{"compound": "Ru3Al2Sn", "space_group": "P4/mmm", "method": "r2SCAN", "electrons per atom (filled shells, Ru 4d)": 7.6, "band centre from the Fermi level (filled shells, Ru 4d) [eV]": -2.09, "electrons per atom (filled shells, Al 3p)": 2.0, "band centre from the Fermi level (filled shells, Al 3p) [eV]": -3.66, "electrons per atom (filled shells, Sn 5s)": 1.1, "band centre from the Fermi level (filled shells, Sn 5s) [eV]": -8.90}
{"compound": "rhombohedral Y8Si3Te4S", "space_group": "R-3m, no. 166", "method": "r²SCAN+rVV10", "electrons per atom (filled shells, Y 4d)": 2.0, "band centre from the Fermi level (filled shells, Y 4d) [eV]": -3.02, "electrons per atom (filled shells, Si 3p)": 3.3, "band centre from the Fermi level (filled shells, Si 3p) [eV]": -1.87, "electrons per atom (filled shells, Te 5s)": 1.6, "band centre from the Fermi level (filled shells, Te 5s) [eV]": -12.25}
{"compound": "orthorhombic CsK2NpO5", "space_group": "Immm, no. 71", "method": "r2SCAN", "electrons per atom (filled shells, Cs 5p)": 5.9, "band centre from the valence band top (filled shells, Cs 5p) [eV]": -7.16, "electrons per atom (filled shells, K 3p)": 6.0, "band centre from the valence band top (filled shells, K 3p) [eV]": -12.25, "electrons per atom (filled shells, Np 6d)": 1.8, "band centre from the valence band top (filled shells, Np 6d) [eV]": -3.08}
{"compound": "orthorhombic Sc2ZrNi4Si4", "space_group": "Immm, no. 71", "method": "r2SCAN", "electrons per atom (filled shells, Si 3p)": 3.2, "band centre from the Fermi level (filled shells, Si 3p) [eV]": -3.44}
{"compound": "Ba3Cu6Ga5", "space_group": "Immm", "method": "r2SCAN", "electrons per atom (filled shells, Ga 4p)": 2.7, "band centre from the Fermi level (filled shells, Ga 4p) [eV]": -2.29}
{"compound": "Li5H4F", "space_group": "R-3m", "method": "r2SCAN", "electrons per atom (filled shells, H 1s)": 1.6, "band centre from the valence band top (filled shells, H 1s) [eV]": -1.71, "electrons per atom (filled shells, F 2p)": 5.8, "band centre from the valence band top (filled shells, F 2p) [eV]": -5.14}
{"compound": "orthorhombic PdTi6N4", "space_group": "Cmcm, no. 63", "method": "r2SCAN", "electrons per atom (filled shells, Pd 4d)": 9.1, "band centre from the Fermi level (filled shells, Pd 4d) [eV]": -4.17, "electrons per atom (filled shells, Ti 3d)": 2.6, "band centre from the Fermi level (filled shells, Ti 3d) [eV]": -2.96, "electrons per atom (filled shells, N 2p)": 4.2, "band centre from the Fermi level (filled shells, N 2p) [eV]": -5.43}
{"compound": "orthorhombic Co5Ni2Pt", "space_group": "Pmmn, no. 59", "method": "r2SCAN", "electrons per atom (filled shells, Co 3d)": 7.7, "band centre from the Fermi level (filled shells, Co 3d) [eV]": -2.81, "electrons per atom (filled shells, Ni 3d)": 8.8, "band centre from the Fermi level (filled shells, Ni 3d) [eV]": -2.33, "electrons per atom (filled shells, Pt 5d)": 9.0, "band centre from the Fermi level (filled shells, Pt 5d) [eV]": -4.39}
{"compound": "orthorhombic Mg6In5Bi", "space_group": "Cmmm, no. 65", "method": "r2SCAN", "electrons per atom (filled shells, Bi 6p)": 3.9, "band centre from the Fermi level (filled shells, Bi 6p) [eV]": -3.28}
{"compound": "orthorhombic EuSbO2Br", "space_group": "Cmcm, no. 63", "method": "r2SCAN", "electrons per atom (filled shells, Eu 5d)": 0.9, "band centre from the valence band top (filled shells, Eu 5d) [eV]": -5.87, "electrons per atom (filled shells, Eu 4f)": 7.0, "band centre from the valence band top (filled shells, Eu 4f) [eV]": -0.08, "electrons per atom (filled shells, Sb 5s)": 1.5, "band centre from the valence band top (filled shells, Sb 5s) [eV]": -9.27}
{"compound": "rhombohedral Ca4RhPd2", "space_group": "R-3m, no. 166", "method": "r2SCAN", "electrons per atom (filled shells, Rh 4d)": 9.0, "band centre from the Fermi level (filled shells, Rh 4d) [eV]": -1.46, "electrons per atom (filled shells, Pd 4d)": 9.7, "band centre from the Fermi level (filled shells, Pd 4d) [eV]": -2.83}
{"compound": "orthorhombic Nb2Rh3Pt", "space_group": "Cmmm, no. 65", "method": "r2SCAN", "electrons per atom (filled shells, Nb 4d)": 4.0, "band centre from the Fermi level (filled shells, Nb 4d) [eV]": -3.27, "electrons per atom (filled shells, Rh 4d)": 8.2, "band centre from the Fermi level (filled shells, Rh 4d) [eV]": -3.21, "electrons per atom (filled shells, Pt 5d)": 8.8, "band centre from the Fermi level (filled shells, Pt 5d) [eV]": -4.40}